Q: What does HSE give for D022 vanadium trialuminide [No. 139] (+2% biaxial strain in the (110) plane)?
A: The density of states N(E) averaged over approximately EF ± 0.2 eV is 0.119 states/eV per atom, the energy relative to the unstrained structure is 11.55 meV atom⁻¹ and the direction-averaged in-plane stress σip (positive for tension) is 6.221 GPa.

Task: estimate the r²SCAN result for MnCo2 [No. 227] (on the lattice of TiCo2).
Answer: density of states N(E) averaged over approximately EF ± 0.2 eV 0.838 states/eV per atom, electron spin polarization in an energy window around EF -67.73 %, G_Hill 40.60 GPa, Young's modulus E in the Hill approximation 113.6 GPa, elastic constant C11 209.4 GPa and elastic constant C12 176.1 GPa

Q: What does MS-PBEl give for SrReTeO6 [No. 149]?
A: The density of states N(E) averaged over approximately EF ± 0.2 eV is 0.437 states/eV per atom, the electron spin polarization in an energy window around EF is 99.95 % and the maximum atom-resolved spin moment is 0.935 Bohr magnetons.

Task: estimate the SCAN+rVV10 result for Sr2TaO4 [No. 139].
Answer: density of states N(E) averaged over approximately EF ± 0.2 eV 0.344 states/eV per atom

Task: estimate the LDA result for ScTiSnN [No. 164].
Answer: density of states N(E) averaged over approximately EF ± 0.2 eV 0.493 states/eV per atom

Q: What does MS2 give for NbW2Pt2Al4 [No. 21] (at 8 GPa) (remark: doubtful: the average over energy may be far from the value at the Fermi level itself, and can even change the other way)?
A: The density of states N(E) averaged over approximately EF ± 0.2 eV is 0.660 states/eV per atom.

Q: What does optB88-vdW give for W4Ni [I4/m]?
A: The density of states N(E) averaged over approximately EF ± 0.2 eV is 0.978 states/eV per atom.

Task: estimate the GGA-PBEsol result for Ni2InSn [No. 40] (at 4 GPa).
Answer: density of states N(E) averaged over approximately EF ± 0.2 eV 0.480 states/eV per atom

Q: What does optB88-vdW give for Mg4RhPd2Ag [No. 166]?
A: The density of states N(E) averaged over approximately EF ± 0.2 eV is 0.418 states/eV per atom.

Q: What does GGA-PBEsol give for ZrPdCuIn [No. 216]?
A: The density of states N(E) averaged over approximately EF ± 0.2 eV is 0.392 states/eV per atom, the mean carrier speed at the Fermi energy is 4.604 10⁵ m/s, the G_Hill is 44.04 GPa, the Young's modulus E in the Hill approximation is 120.0 GPa, the elastic constant C11 is 171.3 GPa and the elastic constant C12 is 132.4 GPa.

Q: What does TASK give for Ni8N [No. 225] (spins alternating (111) planes)?
A: The density of states N(E) averaged over approximately EF ± 0.2 eV is 1.198 states/eV per atom and the maximum atom-resolved spin moment is 0.842 Bohr magnetons.

Q: What does r²SCAN give for Ca2PdPtAu2Al4 [No. 38]?
A: The density of states N(E) averaged over approximately EF ± 0.2 eV is 0.472 states/eV per atom.